Computed values

- Ru$_3$Pt$_2$Ag (space group Cm, monoclinic): r²SCAN shortest Pt–neighbor distance in the first coordination shell 2.616 Å, maximum distance from Pt to its first-shell neighbors 2.829 Å
- PdPt$_5$ (space group C2/m, monoclinic): r²SCAN shortest Pt–neighbor distance in the first coordination shell 2.764 Å, maximum distance from Pt to its first-shell neighbors 2.812 Å
- Ca$_2$PtRhSi$_2$ (space group P2$_1$/m, monoclinic): r²SCAN shortest Pt–neighbor distance in the first coordination shell 2.473 Å, maximum distance from Pt to its first-shell neighbors 3.161 Å
- Pt$_5$Cu$_7$ (space group Cm, monoclinic): r²SCAN shortest Pt–neighbor distance in the first coordination shell 2.559 Å, maximum distance from Pt to its first-shell neighbors 2.796 Å
- La$_2$Pd$_4$Pt$_2$Al (space group C2/m, monoclinic): r²SCAN shortest Pt–neighbor distance in the first coordination shell 2.473 Å, maximum distance from Pt to its first-shell neighbors 2.473 Å
- CrPt5 (space group Pm): GGA-PBEsol shortest Pt–neighbor distance in the first coordination shell 2.631 Å, maximum distance from Pt to its first-shell neighbors 2.891 Å
- K$_4$Pt$_2$Te$_3$Se (space group Cm, monoclinic): r²SCAN shortest Pt–neighbor distance in the first coordination shell 2.524 Å, maximum distance from Pt to its first-shell neighbors 2.657 Å
- Pt$_3$TeSe$_3$S$_2$ (space group Cm, monoclinic): GGA-PBEsol shortest Pt–neighbor distance in the first coordination shell 2.393 Å, maximum distance from Pt to its first-shell neighbors 2.650 Å